Dy2O3 (space group Ia-3), Cl on O's site, with the pure elements as reservoirs
functional: HSE06
remark: a lower state may be missing; the guest's 4f shell is frozen; not checked against measurements
midgap formation energy: 2.63 eV
stable charge state q at midgap E$_F$: 1 e
defect formation energy ΔH$_D$,q (q = +1, E$_F$ = E$_V$): -0.11 eV
defect formation energy ΔH$_D$,q (q = 0, E$_F$ = E$_V$): 4.66 eV
defect formation energy ΔH$_D$,q (q = -1, E$_F$ = E$_V$): 10.11 eV

t-zirconia, substitutional strontium impurity at the zirconium site, atoms exchanged with reservoirs of the pure elements
functional: r²SCAN with HSE06 band edges
remark: not checked against measurements
midgap formation energy: 4.11 eV
stable charge state q at midgap E$_F$: -2 e